{"formula": "tetragonal SrMgPF", "sg": "P4/nmm", "xc": "r²SCAN+rVV10", "formation energy [eV/atom]": -2.31}
{"formula": "trigonal LiCaGe3", "sg": "P-3m1", "xc": "r²SCAN", "formation energy [eV/atom]": -0.43}
{"formula": "orthorhombic LaSc3Si3", "sg": "Pnma", "xc": "r²SCAN", "formation energy [eV/atom]": -0.80}
{"formula": "NaNbF6", "sg": "Fm-3m", "xc": "r²SCAN", "formation energy [eV/atom]": -3.36}
{"formula": "monoclinic Y2BiO5", "sg": "P21/c", "xc": "r²SCAN+rVV10", "formation energy [eV/atom]": -2.91}
{"formula": "tetragonal Tl2SnGeTe4", "sg": "I-42m", "xc": "r²SCAN", "formation energy [eV/atom]": -0.23}
{"formula": "trigonal NaCa3Mn4Te8", "sg": "P-3m1", "xc": "r²SCAN", "formation energy [eV/atom]": -1.07}
{"formula": "triclinic TiNb2O4", "sg": "P-1", "xc": "r²SCAN+U", "formation energy [eV/atom]": -2.68}